Computed values

Calculations on the gas-phase reaction GeHI3 → GeHI2 + I with r²SCAN-D4//PBE0-D3(BJ) yield a bond dissociation enthalpy, ΔH_298 of 230.5 kJ mol⁻¹. With PBE0-D3(BJ), we obtain for the gas-phase reaction Nb(tBu)Cl4 → NbCl4 + tBu (remark: not checked against measurements) a bond dissociation enthalpy, ΔH_298 of 107.7 kJ mol⁻¹ and an entropy of reaction, ΔS_rxn (T = 298 K, P = 1 bar) of 199 J/(mol K). Calculations on the gas-phase reaction InF3(thf) → InF3 + THF (thf: tetrahydrofuran) with PBE0-D3(BJ) (remark: this method missed its lab check) yield a bond dissociation enthalpy, ΔH_298 of 120.0 kJ mol⁻¹ and an entropy of reaction, ΔS_rxn (T = 298 K, P = 1 bar) of 149 J/(mol K). Calculations on the gas-phase reaction AsCl2I → AsCl2 + I with CCSD(T)//PBE0-D3(BJ) yield a bond dissociation enthalpy, ΔH_298 of 183.1 kJ mol⁻¹. With r²SCAN-D4//PBE0-D3(BJ), we obtain for the gas-phase reaction GaH2Me → GaH2 + Me (remark: not checked against measurements) a bond dissociation enthalpy, ΔH_298 of 294.3 kJ mol⁻¹. With CCSD(T)//PBE0-D3(BJ), we obtain for the gas-phase reaction ReCp(vtms)(CO)2 → ReCp(vtms)(CO) + CO (vtms: vinyltrimethylsilane) (remark: not checked against measurements) a bond dissociation enthalpy, ΔH_298 of 206.2 kJ mol⁻¹. With ωB97M(2)//PBE0-D3(BJ), we obtain for the gas-phase reaction AlMeCl2 → AlCl2 + Me (remark: not checked against measurements) a bond dissociation enthalpy, ΔH_298 of 353.5 kJ mol⁻¹. With ωB97M-V//PBE0-D3(BJ) in PySCF, we obtain for the gas-phase reaction IrCp(CO)(NH3) → IrCp(NH3) + CO (remark: not checked against measurements) a bond dissociation enthalpy, ΔH_298 of 251.5 kJ mol⁻¹.